Compound  Symmetry  System  Method  Remark  q_min (lowest stable charge state) [e]
triclinic ordered GeSe0.75S0.25  P-1, triclinic  molybdenum at an interstitial site, atomically ordered alloy  DD-RSH-CAM  a lower state may be missing; a charge may not be stable; a further charge may be stable; this method missed its lab check  -2
CaF2  Fm-3m  Bi on Ca's site  HSE06 hybrid DFT  a further charge may be stable  -3
orthorhombic CN4Si2  Aea2, orthorhombic  cadmium substituting for carbon  DD-RSH-CAM  a further charge may be stable  -2
monoclinic Al7BN8  Cm, monoclinic  platinum substituting for boron, atomically ordered alloy  DD-RSH-CAM  -  -3
orthorhombic ordered Mg0.5Zn0.5O  Pmc21, orthorhombic  carbon at an interstitial site, atomically ordered alloy  r2SCAN with HSE06 band edges  a lower state may be missing; a further charge may be stable  0.00
cubic ordered Ga0.75Al0.25P  P-43m, cubic  silicon at an interstitial site, atomically ordered alloy  DD-RSH-CAM  a lower state may be missing; the guest may have taken a host atom's site; a charge may not be stable; a further charge may be stable; this method missed its lab check  -2
rhombohedral AlLaO3  -  nitrogen at an interstitial site  HSE06 hybrid DFT  a lower state may be missing; the guest may have taken a host atom's site; a further charge may be stable; this method missed its lab check  -3
alpha-MoO3  -  argon at an interstitial site  HSE06 hybrid DFT  a lower state may be missing; the carriers may be the host's own; a charge may not be stable; a further charge may be stable; this method missed its lab check  -1
monoclinic YAl3N4 (yttrium aluminum nitride)  Cm, monoclinic  silver substituting for aluminum, ordered alloy, Wyckoff position 2a, coordinated by 4 N at an average distance of 1.96 Å  r2SCAN with HSE06 band edges  a further charge may be stable  -2
ferroelectric LiNbO3  R3c, rhombohedral  tin substituting for niobium  DD-RSH-CAM  a charge may not be stable; a further charge may be stable; this method missed its lab check  -2
ordered Hf0.5Zr0.5O2  P21, monoclinic  platinum at an interstitial site, atomically ordered alloy  DD-RSH-CAM  a further charge may be stable; a lower state may be missing; the guest may have taken a host atom's site; this method missed its lab check  -4
cubic ordered Mg0.125Zn0.875Se  F-43m, cubic  niobium substituting for magnesium, atomically ordered alloy  r2SCAN with HSE06 band edges  a further charge may be stable  0.00